SrFeNiAs2 in I-4m2 by r2SCAN -> shear modulus 32.6 GPa, Young's modulus 84.4 GPa, Poisson's ratio ν 0.29, ρ 6.16 g/cc, K 66.4 GPa, universal anisotropy factor AU 0.97
C10H8N2S in P-1 by r2SCAN+rVV10 -> shear modulus 6.8 GPa, Young's modulus 17.3 GPa, Poisson's ratio ν 0.27, ρ 1.49 g/cc, K 12.1 GPa, universal anisotropy factor AU 2.3
Hf2GaC in P63/mmc by r2SCAN -> shear modulus 110 GPa, Young's modulus 265 GPa, Poisson's ratio ν 0.21, ρ 11.2 g/cc, K 150 GPa, universal anisotropy factor AU 0.04
CrTa3S6 in P6322 by r2SCAN -> shear modulus 74.0 GPa, Young's modulus 175 GPa, Poisson's ratio ν 0.18, ρ 7.44 g/cc, K 88.5 GPa, universal anisotropy factor AU 0.22
praseodymium diarsenide in P21/c by r2SCAN -> shear modulus 44.5 GPa, Young's modulus 110 GPa, Poisson's ratio ν 0.24, ρ 6.53 g/cc, K 69.8 GPa, universal anisotropy factor AU 0.13
Hg3Yb in P63/mmc by r2SCAN -> shear modulus 12.9 GPa, Young's modulus 35.7 GPa, Poisson's ratio ν 0.38, ρ 13.4 g/cc, K 50.5 GPa, universal anisotropy factor AU 0.74
Sn4InTe5 in R-3m by r2SCAN+rVV10 -> shear modulus 24.5 GPa, Young's modulus 62.5 GPa, Poisson's ratio ν 0.28, ρ 6.54 g/cc, K 46.6 GPa, universal anisotropy factor AU 2.6
scandium metaphosphate in Cc by r2SCAN -> shear modulus 41.6 GPa, Young's modulus 97.3 GPa, Poisson's ratio ν 0.17, ρ 2.72 g/cc, K 48.5 GPa, universal anisotropy factor AU 0.40; vs measured: ScP3O9 (I-43d): density 2.53 g/cm³ (calculated from X-ray cell)